Simulation summary

orthorhombic Li2ZnI4 (lithium tetraiodozincate) (#65) was studied in r2SCAN+D3(BJ), where its static dielectric constant equals 14.3.